DFT results

Compound	Space group	Case	Method	Remark	Result
4H-SiC	P63mc	Sc on Si's site next to interstitial C, on the quasi-cubic site of Si, net spin 1 μB at charge 0 and 0 μB at charge -1, in a metastable form at charge -1	DD-r2SCAN	such barriers missed their lab check, and real ones can be far lower	classical electron capture barrier at charge 0 from the configuration coordinate diagram 0.25 eV; activation barrier for capture of an electron at charge 0, Marcus model 0.21 eV; activation barrier for capture of a hole at charge -1, Marcus model 1.15 eV
baddeleyite-type HfO<sub>2</sub>	-	oxygen vacancy defect paired with a calcium atom occupying a hafnium lattice site (Vac<sub>O</sub>–Ca<sub>Hf</sub>), on O bonded to 3 Hf at 2.08 Å on average, magnetization 1 μB per cell at charge +1 and 0 μB per cell at charge 0	r2SCAN	one charge is never the lowest (negative U); one charge would lose its carrier to a band; from an extrapolated curve; such barriers missed their lab check, and real ones can be far lower	classical electron capture barrier at charge +1 from the configuration coordinate diagram 2.49 eV